First-principles data

Task: estimate the r2SCAN+rVV10 result for a free-standing (100) film of 6 cation layers cut from brookite (Pbca) TiO2 (indexed on a 9.2 × 5.4 × 5.1 Å cell, with 1 × (O added as a peroxide) on each face per 28 Å² cell) (remark: not checked against measurements; these methods wrongly put other TiO2 phases below rutile).
Answer: energy with respect to bulk rutile (P42/mnm) and gas-phase O2 at 0 K 447.4 meV per cation and E_bulk(parent crystal) − E_bulk(rutile, P42/mnm) -15.8 meV per cation